AlGa3Te3Se (Cm) (+1% biaxial strain in the (001) plane) was studied in PBE0, where its calculated bandgap energy equals 1.93 eV.
ErRu2GaC (Cmcm) was studied in DFT (PBEsol), where its calculated bandgap energy equals 0.00 eV.
YFeCd5 (P4/mmm) (-1.6% biaxial strain in the (110) plane) was studied in HSE12 (remark: not the ground state), where its calculated bandgap energy equals 0.00 eV.
Within sX-LDA, Ba2Ag2Te2Se (C2/m) is found to have a calculated bandgap energy of 1.70 eV.
Within WC, tin carbide (P-6m2) is found to have a calculated bandgap energy of 0.00 eV.
Rh3ReAs4 (Pm) (biaxially strained by +2% in the (001) plane) was studied in MS-B86bl, where its calculated bandgap energy equals 0.00 eV.
alpha-lead(II) oxide (P4/nmm) (-1% uniaxial deformation along [100]) was studied in HSE06 hybrid DFT, where its calculated bandgap energy equals 1.88 eV. Measurements on unstrained PbO (litharge (α, tetragonal), P4/nmm) find a band gap of 1.9 eV.
ordered W0.5Mo0.5Se0.75Te1.25 (P3m1) (biaxially strained by -3% in the (0001) plane) was studied in optB88-vdW, where its calculated bandgap energy equals 0.63 eV.
Within DFT (PBEsol), BaCu2P2 (I4/mmm) (biaxially strained by +1.2% in the (100) plane) is found to have a calculated bandgap energy of 0.00 eV.
Hf5Mo2 (I4/mmm) was studied in HISS, where its calculated bandgap energy equals 0.00 eV.
Within DFT (PBEsol), Cu2HgSiSeS2Te (Cm) (+2% uniaxial strain along [001]) is found to have a calculated bandgap energy of 0.28 eV.
aluminum nitride (F-43m) (P = 6 GPa) was studied in GW (G0W0@HSE06), where its calculated bandgap energy equals 5.41 eV. When AlN (zinc blende, F-43m) at ambient pressure is measured, the band gap is 5.34 eV (indirect).